Q: What does MS1 give for Si substituting for Al in CaAu8Al4 in C2/m (1 in 8) (remark: doubtful: it includes the strain energy of another functional's geometry)?
A: The energy of substitution is 1.5 eV.

Q: What does MS-B86bl give for Hf on the Cu site in 2H β-CuCNS (sublattice concentration 1/8) (remark: doubtful: it includes the strain energy of another functional's geometry)?
A: The energy of substitution is 2.0 eV.

Task: estimate the GGA-PBEsol result for Al on the Cu site in CuMoO₄-III in No. 2 (sublattice concentration 1/4) (remark: not the ground state).
Answer: energy of substitution -6.3 eV

Q: What does r2SCAN+rVV10 give for W on the Pb site in B1 PbS (sublattice concentration 1/16)?
A: The energy of substitution is 3.3 eV.

Q: What does LDA give for Zr on the Bi site in NiPtBi₂O₈ in No. 10 (sublattice concentration 1/4) (remark: doubtful: it includes the strain energy of another functional's geometry)?
A: The energy of substitution is -8.0 eV.

Task: estimate the vdW-DF3-opt2 result for Au on the Pd site (site 2 of 2) in Pd₂Al in No. 62 (sublattice concentration 1/16) (remark: doubtful: it includes the strain energy of another functional's geometry).
Answer: energy of substitution 0.5 eV

Q: What does r2SCAN+rVV10 give for Br on the Te site (2-fold site) in Al₅Sb₃Te₃ in No. 6 (sublattice concentration 1/9) (remark: doubtful)?
A: The energy of substitution is 0.0 eV.

Task: estimate the MACE-MPA-0 (machine-learned potential) result for Sb substituting for Se (next to 3 Cd and 1 Mg) in MgCd6ZnSe8 in P-42m (1 in 16).
Answer: energy of substitution 1.9 eV

Task: estimate the GGA-PBEsol result for Sb on the As site in CuCo₂As₂O₈ in No. 2 (sublattice concentration 1/8) (remark: doubtful: the cell isn't fully relaxed).
Answer: energy of substitution 0.7 eV

Q: What does r²SCAN give for Ga on the B site in Ti₂TaB₆ in No. 191 (sublattice concentration 1/18)?
A: The energy of substitution is 3.9 eV.

Q: What does HSE give for Sr on the Ca site in Ca₂Ni₄InSb₃ in No. 21 (sublattice concentration 1/6) (remark: doubtful: it includes the strain energy of another functional's geometry)?
A: The energy of substitution is 0.0 eV.

Task: estimate the HSE result for As on the S site (site 2 of 2) in Cd₂Zn₂S₃Se in No. 42 (sublattice concentration 1/12) (remark: doubtful: it includes the strain energy of another functional's geometry).
Answer: energy of substitution 2.4 eV

Task: estimate the GGA-PBEsol result for Se on the As site (next to 4 Ga) in Ga₄BAs₅ in No. 82 (sublattice concentration 1/15).
Answer: energy of substitution 0.5 eV

Task: estimate the PET-MAD-S 1.6 (machine-learned potential) result for Te on the Cu site (site 2 of 2) in permingeatite (Cu₃SbSe₄) (sublattice concentration 1/12).
Answer: energy of substitution 2.0 eV

Task: estimate the GGA-PBEsol result for vanadium on the Fe site in cubic SrFeO₃ (sublattice concentration 1/7).
Answer: energy of substitution -4.2 eV

Q: What does GGA-PBEsol give for Ga on the Si site in Co₂AlSi₂ in No. 164 (sublattice concentration 1/18)?
A: The energy of substitution is 0.7 eV.